[PBE] NaYF₄ (No. 166), (11-20) slab, t_film = 5.7 Å (remark: doubtful: it includes the strain energy of another functional's geometry): surface energy per unit area = 0.43 J m-2
[r²SCAN+rVV10] niningerite (MgS), (001) slab, t_film = 15.7 Å (remark: doubtful: it includes the strain energy of another functional's geometry): surface energy per unit area = 0.65 J m-2
[PET-MAD-S 1.6 (machine-learned potential)] Mg₅S₃Se₂ (No. 8), (010) slab, t_film = 6.1 Å: surface energy per unit area = 0.65 J m-2
[PBE+D3(BJ)] tetragonal GeO₂, (100) slab, t_film = 6.6 Å: surface energy per unit area = 1.16 J m-2
[PET-OMAD-S (machine-learned potential)] TiTaCN (No. 160), (11-20) slab, t_film = 7.7 Å: surface energy per unit area = 3.27 J m-2
[MACE-MPA-0 (machine-learned potential)] MgCd₄Te₅ (No. 44), (100) slab, t_film = 4.7 Å: surface energy per unit area = 0.17 J m-2
[SevenNet-0 (machine-learned potential)] CrZn₂Te₃ (No. 44), (010) slab, t_film = 19.8 Å: surface energy per unit area = 0.15 J m-2
[PBEsol+D3(BJ)] KLiZnS₂ (No. 119), (100) slab, t_film = 7.8 Å (remark: doubtful: it includes the strain energy of another functional's geometry): surface energy per unit area = 0.76 J m-2
[PBEsol] Sr₃AlN₃ (No. 176), (0001) slab, t_film = 8.0 Å: surface energy per unit area = 0.58 J m-2
[PBEsol] NbMo (Cmmm), (010) surface, 18.2 Å film: surface energy per unit area = 2.74 J m-2
[LDA] Pt₃S₂Se₄ (No. 8), (010) slab, t_film = 3.7 Å: surface energy per unit area = 0.82 J m-2
[MACE-MPA-0 (machine-learned potential)] L12 Ni₃Mn (No. 221), (111) slab, t_film = 6.1 Å: surface energy per unit area = 2.07 J m-2
[r²SCAN] monoclinic Ag₂CO₃, (001) slab, t_film = 5.0 Å (remark: doubtful: it includes the strain energy of another functional's geometry): surface energy per unit area = 0.46 J m-2
[LDA] MoP (P-6m2), (11-20) surface, 4.9 Å film (remark: doubtful: it includes the strain energy of another functional's geometry): surface energy per unit area = 2.68 J m-2
[EAM (force field)] AuCuAl₄ (No. 67), (110) slab, t_film = 11.0 Å: surface energy per unit area = 1.03 J m-2
[PBEsol] 2H-CuGaO2 (P63/mmc), (10-10) surface, 5.1 Å film (remark: doubtful: it includes the strain energy of another functional's geometry): surface energy per unit area = 0.96 J m-2
[PBEsol] SrCdZnAs₂ (No. 156), (11-20) slab, t_film = 6.5 Å: surface energy per unit area = 0.66 J m-2
[MACE-MPA-0 (machine-learned potential)] Nb₂MnSi₆ (No. 21), (001) slab, t_film = 6.5 Å: surface energy per unit area = 1.94 J m-2
[PBEsol] Na₂CdSi (No. 216), (110) slab, t_film = 9.9 Å (remark: doubtful: it includes the strain energy of another functional's geometry): surface energy per unit area = 0.43 J m-2
[PET-OMat-S (machine-learned potential)] tetragonal LaC₂ (No. 139), (110) slab, t_film = 11.2 Å: surface energy per unit area = 0.50 J m-2
[PBEsol] ferroelectric LiTaO3 (R3c), (11-20) surface, 10.3 Å film: surface energy per unit area = 1.33 J m-2
[PBE] TiO₂-II (No. 60), (100) slab, t_film = 4.5 Å: surface energy per unit area = 1.03 J m-2 [measured: TiO2 (rutile, P42/mnm): mean surface energy 2.2 J/m² (calorimetry)]
[PBEsol] WP2 (C2/m), (100) surface, 3.7 Å film: surface energy per unit area = 1.74 J m-2
[PET-OMat-S (machine-learned potential)] HfZrSe₄ (No. 119), (100) slab, t_film = 7.9 Å (remark: doubtful: the cell's symmetry or starting geometry may have kept it from a lower structure): surface energy per unit area = 0.28 J m-2
[LDA] hcp Cu, (0001) slab, t_film = 16.6 Å: surface energy per unit area = 2.17 J m-2 [measured: Cu (Fm-3m): mean surface energy 1.65 J/m² (solid-vapor)]
[PBEsol] cubic SrF₂ (No. 225), (110) slab, t_film = 10.2 Å: surface energy per unit area = 0.58 J m-2 [measured: SrF2 (fluorite, Fm-3m): surface energy 0.356 J/m² (controlled cleavage)]
[PBE+D3(BJ)] KCaCO₃F (No. 187), (11-20) slab, t_film = 12.7 Å: surface energy per unit area = 0.69 J m-2
[MACE-MPA-0+D3(BJ) (machine-learned potential)] BeMgO2 (P3m1), (11-20) surface, 7.6 Å film: surface energy per unit area = 0.94 J m-2
[PBEsol+D3(BJ)] B₂AsSb (No. 156), (11-20) slab, t_film = 7.1 Å (remark: doubtful: it includes the strain energy of another functional's geometry): surface energy per unit area = 1.51 J m-2
[PBE+D3(BJ)] BaCdSbF (No. 129), (100) slab, t_film = 7.0 Å (remark: doubtful: it includes the strain energy of another functional's geometry): surface energy per unit area = 0.70 J m-2
[PET-OMat-S (machine-learned potential)] Th3Ge2 (P4/mbm), (101) surface, 7.3 Å film: surface energy per unit area = 1.35 J m-2
[PBE] CrB-type YGe, (010) slab, t_film = 21.5 Å: surface energy per unit area = 0.95 J m-2